TiH2 on 3C-SiC(110) by r²SCAN -> interfacial energy per unit area (γ_int) 1.78 J m⁻²
TiSi deposited on Si(111), with Mo segregation by r²SCAN -> interfacial energy per unit area (γ_int) 1.11 J m⁻²
Y2In deposited on ZnO(0001) by r²SCAN -> interfacial energy per unit area (γ_int) -7.22 J m⁻²
LaS deposited on GaP(001) by r²SCAN -> interfacial energy per unit area (γ_int) 0.60 J m⁻²
NbCr2 deposited on ZnO(0001) by r²SCAN -> interfacial energy per unit area (γ_int) -0.77 J m⁻²
Tl on CdSe(000-1) by r²SCAN -> interfacial energy per unit area (γ_int) -0.05 J m⁻²
Os on In2AsP(110) by r²SCAN -> interfacial energy per unit area (γ_int) 1.35 J m⁻²
Cr deposited on Si(001) by r²SCAN -> interfacial energy per unit area (γ_int) 0.89 J m⁻²
Sb on CdSe(000-1) by r²SCAN -> interfacial energy per unit area (γ_int) 0.33 J m⁻²
V on AlGaN2(000-1) by r²SCAN -> interfacial energy per unit area (γ_int) -0.42 J m⁻²
YSi deposited on Si(110), with H segregation by r²SCAN -> interfacial energy per unit area (γ_int) 0.76 J m⁻²
ScIn3 deposited on CdZnTe2(001) by r²SCAN -> interfacial energy per unit area (γ_int) 0.04 J m⁻²